First-principles data

compound & symmetry & method & highest vibration at the zone centre, without the longitudinal shift [cm⁻¹] & strongest Raman line between 150 and 450 cm⁻¹ [cm⁻¹] & scattering efficiency of the strongest Raman line between 150 and 450 cm⁻¹ [10⁻⁹ per cm and steradian] & scattering efficiency of all the Raman lines between 150 and 450 cm⁻¹, longitudinal ones aside [10⁻⁹ per cm and steradian] & share of the strongest Raman line between 150 and 450 cm⁻¹ in the spectrum's area [%] \\
\hline
SbAsI3Br3 & R3 & r²SCAN+rVV10 & 215 & 174 & 6255.9 & 8663.9 & 40 \\